{"formula": "4H-SiC", "sg": "P6₃mc, No. 186", "case": "vacancy–B complex (V(Si)–B(C)), Si_h–C_k site pair, total magnetization 0 μ_B (q = +3) and 1 μ_B (q = +2)", "xc": "HSE06", "remark": "it has rearranged away from the named sites; the spin is unsure; may be a broken-symmetry spin state; one charge is never the lowest (negative U); such values missed their lab check", "energy released on relaxing charge state +3 from the equilibrium geometry of charge state +2 to its own [eV]": 0.37, "Huang–Rhys factor for lattice relaxation after the charge-state change +2 → +3, evaluated in charge state +3": 5.9, "effective vibrational energy ħΩ of the charge +3 state along the +3/+2 configuration coordinate [meV]": 54, "energy released on relaxing charge state +2 from the equilibrium geometry of charge state +3 to its own [eV]": 0.32, "Huang–Rhys factor for lattice relaxation after the charge-state change +3 → +2, evaluated in charge state +2": 5.3, "effective vibrational energy ħΩ of the charge +2 state along the +3/+2 configuration coordinate [meV]": 51}